DFT results

Within LAK on r2SCAN geometries, MgZnO2 (Pmc21) with Si on 3.12% of the Mg sites (6.6×10²⁰ cm⁻³) (ordered alloy, periodic array of neutral dopants, at the undoped r2SCAN lattice, no spin-orbit coupling) (remark: the same calculation in HSE06 missed its lab check) is found to have a calculated Eg(charged) − Eg(neutral) for the undoped host with as many extra electrons in jellium of -0.011 eV, an absorption-edge blueshift for the pristine host with as many added electrons and a uniform compensating background of 1.085 eV, an optical effective mass of the undoped host with the same number of electrons added in a jellium background of 0.504 mₑ and an intraband plasma frequency of the pure host at equal electron doping with a homogeneous neutralizing background of 1.90 eV.